DFT results

With Boltzmann equation in r2SCAN, we obtain for Ga$_{2}$BeO$_{4}$ [#62] (temperature: 300) a mean lattice thermal conductivity in r2SCAN at 300 K of 27.1 W/(m K), a lattice thermal conductivity in its worst direction at 300 K by the Boltzmann equation in r2SCAN of 18.26 W/(m K), a ratio of the best direction's lattice thermal conductivity to the worst's at 300 K by the Boltzmann equation in r2SCAN of 1.98, a mean width of the phonons, as a share of their frequency, at 300 K by the Boltzmann equation in r2SCAN of 0.62 % and a share of the lattice thermal conductivity that is tunnelling between modes at 300 K by the Boltzmann equation in r2SCAN of 0.99 %. With Boltzmann equation in r2SCAN, we obtain for spinel Mg$_{2}$GeO$_{4}$ (temperature: 300) a mean lattice thermal conductivity in r2SCAN at 300 K of 34.2 W/(m K), a lattice thermal conductivity in its worst direction at 300 K by the Boltzmann equation in r2SCAN of 34.17 W/(m K), a ratio of the best direction's lattice thermal conductivity to the worst's at 300 K by the Boltzmann equation in r2SCAN of 1.00, a mean width of the phonons, as a share of their frequency, at 300 K by the Boltzmann equation in r2SCAN of 0.80 % and a share of the lattice thermal conductivity that is tunnelling between modes at 300 K by the Boltzmann equation in r2SCAN of 2.00 %. With Boltzmann equation in r2SCAN, we obtain for BaNaBr$_{3}$ [#62] (temperature: 300) a mean lattice thermal conductivity in r2SCAN at 300 K of 0.42 W/(m K), a lattice thermal conductivity in its worst direction at 300 K by the Boltzmann equation in r2SCAN of 0.36 W/(m K), a ratio of the best direction's lattice thermal conductivity to the worst's at 300 K by the Boltzmann equation in r2SCAN of 1.37, a mean width of the phonons, as a share of their frequency, at 300 K by the Boltzmann equation in r2SCAN of 7.30 % and a share of the lattice thermal conductivity that is tunnelling between modes at 300 K by the Boltzmann equation in r2SCAN of 40.00 %. Experiment gives WSrO4 (I41/a) a thermal conductivity of 3 W/(m K) (single crystal, 298 K). With Boltzmann equation in r2SCAN, we obtain for WSrO$_{4}$ [#141] (temperature: 300) a mean lattice thermal conductivity in r2SCAN at 300 K of 3.17 W/(m K), a lattice thermal conductivity in its worst direction at 300 K by the Boltzmann equation in r2SCAN of 2.97 W/(m K), a ratio of the best direction's lattice thermal conductivity to the worst's at 300 K by the Boltzmann equation in r2SCAN of 1.20, a mean width of the phonons, as a share of their frequency, at 300 K by the Boltzmann equation in r2SCAN of 3.98 % and a share of the lattice thermal conductivity that is tunnelling between modes at 300 K by the Boltzmann equation in r2SCAN of 8.24 %. Experimentally, ZnSe (F-43m) has a thermal conductivity of 19 W/(m K) (sphalerite). With Boltzmann equation in r2SCAN, we obtain for zinc-blende ZnSe [#216] (temperature: 300) a mean lattice thermal conductivity in r2SCAN at 300 K of 19.7 W/(m K), a lattice thermal conductivity in its worst direction at 300 K by the Boltzmann equation in r2SCAN of 19.70 W/(m K), a ratio of the best direction's lattice thermal conductivity to the worst's at 300 K by the Boltzmann equation in r2SCAN of 1.00, a mean width of the phonons, as a share of their frequency, at 300 K by the Boltzmann equation in r2SCAN of 0.96 % and a share of the lattice thermal conductivity that is tunnelling between modes at 300 K by the Boltzmann equation in r2SCAN of 0.89 %. With Boltzmann equation in r2SCAN, we obtain for pyrochlore Pt$_{2}$Lu$_{2}$O$_{7}$ (temperature: 300) a mean lattice thermal conductivity in r2SCAN at 300 K of 15.0 W/(m K), a lattice thermal conductivity in its worst direction at 300 K by the Boltzmann equation in r2SCAN of 14.99 W/(m K), a ratio of the best direction's lattice thermal conductivity to the worst's at 300 K by the Boltzmann equation in r2SCAN of 1.00, a mean width of the phonons, as a share of their frequency, at 300 K by the Boltzmann equation in r2SCAN of 1.40 % and a share of the lattice thermal conductivity that is tunnelling between modes at 300 K by the Boltzmann equation in r2SCAN of 3.00 %. With Boltzmann equation in r2SCAN, we obtain for AlGaLa$_{2}$O$_{6}$ [#148] (temperature: 300) a mean lattice thermal conductivity in r2SCAN at 300 K of 4.7 W/(m K), a lattice thermal conductivity in its worst direction at 300 K by the Boltzmann equation in r2SCAN of 4.36 W/(m K), a ratio of the best direction's lattice thermal conductivity to the worst's at 300 K by the Boltzmann equation in r2SCAN of 1.27, a mean width of the phonons, as a share of their frequency, at 300 K by the Boltzmann equation in r2SCAN of 2.70 % and a share of the lattice thermal conductivity that is tunnelling between modes at 300 K by the Boltzmann equation in r2SCAN of 11.02 %. Calculations on Cu$_{2}$TlAsS$_{4}$ [#40] (temperature: 300) with Boltzmann equation in r2SCAN yield a mean lattice thermal conductivity in r2SCAN at 300 K of 0.58 W/(m K), a lattice thermal conductivity in its worst direction at 300 K by the Boltzmann equation in r2SCAN of 0.54 W/(m K), a ratio of the best direction's lattice thermal conductivity to the worst's at 300 K by the Boltzmann equation in r2SCAN of 1.11, a mean width of the phonons, as a share of their frequency, at 300 K by the Boltzmann equation in r2SCAN of 7.28 % and a share of the lattice thermal conductivity that is tunnelling between modes at 300 K by the Boltzmann equation in r2SCAN of 25.55 %. With Boltzmann equation in r2SCAN, we obtain for AlMgSiP$_{3}$ [#21] (temperature: 300) a mean lattice thermal conductivity in r2SCAN at 300 K of 34.6 W/(m K), a lattice thermal conductivity in its worst direction at 300 K by the Boltzmann equation in r2SCAN of 30.69 W/(m K), a ratio of the best direction's lattice thermal conductivity to the worst's at 300 K by the Boltzmann equation in r2SCAN of 1.28, a mean width of the phonons, as a share of their frequency, at 300 K by the Boltzmann equation in r2SCAN of 0.42 % and a share of the lattice thermal conductivity that is tunnelling between modes at 300 K by the Boltzmann equation in r2SCAN of 0.80 %. With Boltzmann equation in r2SCAN, we obtain for NiK$_{2}$P$_{2}$ [#63] (temperature: 300) a mean lattice thermal conductivity in r2SCAN at 300 K of 1.61 W/(m K), a lattice thermal conductivity in its worst direction at 300 K by the Boltzmann equation in r2SCAN of 1.13 W/(m K), a ratio of the best direction's lattice thermal conductivity to the worst's at 300 K by the Boltzmann equation in r2SCAN of 2.00, a mean width of the phonons, as a share of their frequency, at 300 K by the Boltzmann equation in r2SCAN of 2.74 % and a share of the lattice thermal conductivity that is tunnelling between modes at 300 K by the Boltzmann equation in r2SCAN of 8.67 %. Calculations on AlSbO4 [Cmmm] (temperature: 300) with Boltzmann equation in r2SCAN yield a mean lattice thermal conductivity in r2SCAN at 300 K of 44.2 W/(m K), a lattice thermal conductivity in its worst direction at 300 K by the Boltzmann equation in r2SCAN of 28.42 W/(m K), a ratio of the best direction's lattice thermal conductivity to the worst's at 300 K by the Boltzmann equation in r2SCAN of 2.04, a mean width of the phonons, as a share of their frequency, at 300 K by the Boltzmann equation in r2SCAN of 0.76 % and a share of the lattice thermal conductivity that is tunnelling between modes at 300 K by the Boltzmann equation in r2SCAN of 0.60 %. Calculations on Sc$_{2}$CdO$_{4}$ [#227] (temperature: 300) with Boltzmann equation in r2SCAN yield a mean lattice thermal conductivity in r2SCAN at 300 K of 13.6 W/(m K), a lattice thermal conductivity in its worst direction at 300 K by the Boltzmann equation in r2SCAN of 13.61 W/(m K), a ratio of the best direction's lattice thermal conductivity to the worst's at 300 K by the Boltzmann equation in r2SCAN of 1.00, a mean width of the phonons, as a share of their frequency, at 300 K by the Boltzmann equation in r2SCAN of 1.52 % and a share of the lattice thermal conductivity that is tunnelling between modes at 300 K by the Boltzmann equation in r2SCAN of 5.17 %. With Boltzmann equation in r2SCAN, we obtain for VF$_{2}$ [#205] (temperature: 300) (remark: without scattering by spins) a mean lattice thermal conductivity in r2SCAN at 300 K of 14.91 W/(m K), a lattice thermal conductivity in its worst direction at 300 K by the Boltzmann equation in r2SCAN of 14.91 W/(m K) and a ratio of the best direction's lattice thermal conductivity to the worst's at 300 K by the Boltzmann equation in r2SCAN of 1.00. With Boltzmann equation in r2SCAN, we obtain for LaAcAl2O6 [Fm-3m] (temperature: 300) a mean lattice thermal conductivity in r2SCAN at 300 K of 8.9 W/(m K), a lattice thermal conductivity in its worst direction at 300 K by the Boltzmann equation in r2SCAN of 8.87 W/(m K), a ratio of the best direction's lattice thermal conductivity to the worst's at 300 K by the Boltzmann equation in r2SCAN of 1.00, a mean width of the phonons, as a share of their frequency, at 300 K by the Boltzmann equation in r2SCAN of 2.22 % and a share of the lattice thermal conductivity that is tunnelling between modes at 300 K by the Boltzmann equation in r2SCAN of 7.23 %. Calculations on ZnPt4S5 [I-4m2] (temperature: 300) with Boltzmann equation in r2SCAN yield a mean lattice thermal conductivity in r2SCAN at 300 K of 37.0 W/(m K), a lattice thermal conductivity in its worst direction at 300 K by the Boltzmann equation in r2SCAN of 19.57 W/(m K), a ratio of the best direction's lattice thermal conductivity to the worst's at 300 K by the Boltzmann equation in r2SCAN of 2.34, a mean width of the phonons, as a share of their frequency, at 300 K by the Boltzmann equation in r2SCAN of 0.30 % and a share of the lattice thermal conductivity that is tunnelling between modes at 300 K by the Boltzmann equation in r2SCAN of 0.00 %. Calculations on WAlDyO$_{6}$ [#33] (temperature: 300) with Boltzmann equation in r2SCAN yield a mean lattice thermal conductivity in r2SCAN at 300 K of 7.23 W/(m K), a lattice thermal conductivity in its worst direction at 300 K by the Boltzmann equation in r2SCAN of 5.58 W/(m K), a ratio of the best direction's lattice thermal conductivity to the worst's at 300 K by the Boltzmann equation in r2SCAN of 1.56, a mean width of the phonons, as a share of their frequency, in r2SCAN at 300 K of 1.4 % and a share of the lattice thermal conductivity that is tunnelling between modes at 300 K by the Boltzmann equation in r2SCAN of 6.63 %.